Formula & Symmetry & Case & Method & Result \\
\hline
chalcopyrite AlCuS$_2$ & I$\bar{4}$2d, no. 122 & - & r2SCAN, quasi-harmonic to first order & thermal expansion along c at 300 K by r2SCAN 4.6 10⁻⁶/K \\
CrNV & P4/nmm, no. 129 & - & r2SCAN & largest atomic moment 1.59 μB; magnetisation 0.00 T; size of the spin polarisation at Fermi level 0.00 %; lead of parallel spins over the best other order -64 meV per magnetic atom \\
BeCu$_3$O$_4$ & P4$_2$/mmc, no. 131 & - & r2SCAN+U & mean altermagnetic splitting 0.409 eV \\
Zn3Au2F12 & P-1 & - & the learned potential PET-MAD, at its own relaxed structure and not DFT's & volume in a learned potential, at its own relaxed structure 13.18 Å³ per atom; formation energy in a learned potential, at its own relaxed structures -1.865 eV per atom; energy above rivals in a learned potential, at its own relaxed structures 79 meV per atom \\
andalusite-type Al$_2$GeO$_5$ & - & - & HSE06 & calculated band gap 5.72 eV \\
Al$_2$InMn & P4/mmm, no. 123 & - & r2SCAN & formation energy -0.02 eV per atom \\
As$_2$CrSnSr & Cmcm, no. 63 & - & r2SCAN & magnetic moment 0.00 μB per atom \\
PbPd$_9$ & Cmmm, no. 65 & compare: mixture & PBEsol against the same mixture relaxed again & energy in PBEsol above the mixture of its competing phases 16 meV per atom \\
BaLa5Ga3 & P1 & - & r2SCAN & formation energy -0.47 eV per atom \\
NRuSc & P4$_2$/mmc, no. 131 & - & r2SCAN & density 6.45 g/cm³; energy above competing phases 639 meV/atom; cohesive energy 5.85 eV/atom; states at Fermi level 0.34 per eV per atom \\
GaP$_4$Si$_2$Zn & P1, no. 1 & - & r2SCAN+rVV10 & volume 19.3 Å³ per atom \\
Mg2MnRuN4 & C2/m & - & r2SCAN & density 5.76 g/cm³; energy above competing phases 51 meV/atom; cohesive energy 4.58 eV/atom; states at Fermi level 0.13 per eV per atom \\